Computed values

With HSE06, we obtain for copper tungsten selenide (Cu<sub>2</sub>WSe<sub>4</sub>) [I-42m] a computed band gap of 1.96 eV. With r2SCAN, we obtain for Cu1 Ge4 Hf4 [C2/m] a computed band gap of 0.00 eV.